First-principles data

According to GGA-PBEsol, Fe3Co2PtNi2 in Fmmm has a polycrystalline longitudinal sound velocity of 5.823 km s⁻¹, a shear sound speed (polycrystalline) of 3.134 km s⁻¹ and a Debye temperature from elastic constants of 462.4 K.
At the r²SCAN level, CuZnAs in P63mc shows an enthalpy of formation of -0.1 eV/atom.